DFT results

## GeSn3Te4 (#13)
mTASK results
median energy of optical excitations: 1.893 eV